First-principles data

crystal; case; theory; remark; a-axis lattice constant [angstrom]; lattice parameter c [angstrom]
layered hexagonal GaN alloyed with Ca and Sn (12.5% and 12.5% of the cation sublattice, respectively), flat layers imposed; stress-free, one quasi-random Ga36Ca6Sn6N48 cell; r2SCAN; not checked against measurements; 3.443; 4.738
arsenic-substituted Al0.67Sc0.33N in the wurtzite structure at an anion-site concentration of 8.33%; stress-free, one quasi-random Al32Sc16N44As4 cell; PBEsol; not checked against measurements; 3.324; 5.116